Within DFT-r2SCAN, Mg₄PdAg₂ (space group R3̄m) is found to have a palladium 4d occupation number per atom of 9.7, a centre of gravity of the occupied Pd 4d states with respect to the Fermi energy of -3.06 eV, a silver 4d occupation number per atom of 9.9 and a centre of gravity of the occupied Ag 4d states with respect to the Fermi energy of -5.48 eV.